tetragonal Li4OBr2 in I4/mmm by DD-r2SCANH => calculated band gap E_g 7.71 eV
tetragonal Sc2RuPd in P4/mmm, on the lattice of Sc2RuNi by DFT-PBEsol => phonon-induced electrical resistivity parallel to the basal plane at 300 K 6.491 micro-ohm cm, c-axis electron-phonon resistivity at 300 K 3.716 micro-ohm cm, electron-phonon mass enhancement parameter λ 0.087, electronic mean free path ℓ at 300 K 36.87 nm
tetragonal NaCd2AlS4 in I-42m by DFT-PBEsol => formation energy -0.92 eV per atom
γ-TiCu in P4/nmm, -1.5% biaxial strain in the (110) plane by DFT (r2SCAN) => lowest zone-center optical phonon frequency (negative if imaginary) 174.8 1/cm